Task: estimate the DFT (r2SCAN) result for NdNiAl (space group Pnma).
Answer: volume 19.2 Å³/atom

Q: What does DFT (r2SCAN) give for ordered ThTe1.5Se1.5 (space group Pm)?
A: The formation energy is -1.42 eV/atom.

Q: What does DFT (PBEsol) give for Fe3NiSi4 (space group R3)?
A: The largest atomic moment is 0.63 μB, the magnetisation is 0.27 T, the size of the spin polarisation at Fermi level is 59 % and the lead of parallel spins over the best other order is 23 meV per magnetic atom.

Q: What does DFT (r2SCAN) give for a (100)-oriented surface of Rh5Bi8 (space group P-1)?
A: The work function is 4.03 eV.

Task: estimate the r2SCAN+rVV10 result for C2N2Se (space group Cmce).
Answer: formation energy 0.71 eV/atom

Q: What does r2SCAN+U give for Ba2ZnNiO5 (space group Pmc21) (remark: the crystal is unstable)?
A: The energy to give off O2 is 0.95 eV per molecule.

Q: What does DFT (PBEsol) give for V3Re4N6 (space group P-6m2)?
A: The shear modulus is 248 GPa and the Young's modulus is 613 GPa.

Q: What does the study of a defect in DD-RSH-CAM (with r2SCAN+rVV10's lattice and size correction) give for F vacancy in NH4Cd2F5 (space group P21/m)?
A: The defect's acceptor level by DD-RSH-CAM, above the valence-band top is 8.03 eV.

Task: estimate the DFT (r2SCAN) result for a (010)-oriented surface of FeSbSe (space group P21/c).
Answer: adsorption energy of whole H2 in r2SCAN -0.61 eV

Task: estimate the DFT (r2SCAN) result for MoSi (space group P4/nmm).
Answer: bulk modulus 234 GPa

Task: estimate the r2SCAN+rVV10 result for Ag4Bi7As8 (space group P21/m).
Answer: density 8.63 g/cm³, cohesive energy 2.88 eV/atom and states at Fermi level 0.124 per eV per atom

Q: What does r2SCAN+rVV10 give for AgAlI3Br (space group Pnma)?
A: The density is 4.39 g/cm³, the energy above competing phases is 20 meV/atom and the cohesive energy is 2.82 eV/atom.

Q: What does r2SCAN+rVV10 give for Mg2TlSn2As5 (space group C2221)?
A: The volume is 27.7 Å³/atom.

Task: estimate the DFT (r2SCAN) result for TaZn2P3 (space group Cmc21).
Answer: density 5.33 g/cm³, energy above competing phases 280 meV/atom and cohesive energy 3.77 eV/atom

Task: estimate the r2SCAN+rVV10 result for the (0001) surface of Cd2(OH)SCl (space group R-3m).
Answer: semilocal ionisation energy 6.99 eV and semilocal electron affinity 5.73 eV

Task: estimate the r2SCAN+rVV10 result for TaSbN2 (space group R-3m).
Answer: magnetic moment 0.00 μB/atom

Q: What does DFT (r2SCAN) give for Nb3VO4 (space group Pm-3n)?
A: The bulk modulus is 244 GPa.

Q: What does DFT (r2SCAN) give for the (001) surface of NaY2Au4 (space group I4/mmm)?
A: The surface energy is 0.52 J/m2.

Q: What does DFT (r2SCAN) give for YAuS2 (space group R-3m)?
A: The calculated least direct gap is 2.82 eV.

Q: What does DFT (r2SCAN) give for CsSc3Hf2N6 (space group P-3m1)?
A: The density is 7.39 g/cm³, the energy above competing phases is 25 meV/atom and the cohesive energy is 6.34 eV/atom.

Q: What does r2SCAN+rVV10 give for a (110)-oriented surface of HgGeSe (space group P21/m)?
A: The work function is 4.08 eV.

Task: estimate the DFT (r2SCAN) result for Y3Al5O12 garnet.
Answer: calculated band gap 5.10 eV
As measured, it has an optical gap of 6.2 eV (garnet, approximate, ultraviolet absorption).

Q: What does hybrid DFT (HSE06) give for Y5Nb2O12 (space group C2/m)?
A: The calculated least direct gap is 1.73 eV and the calculated band gap with spin-orbit coupling is 1.73 eV.

Q: What does r2SCAN+rVV10 give for Nd4Te3 (space group I-43d) (remark: 4f moments left out)?
A: The magnetic moment is 0.00 μB/atom.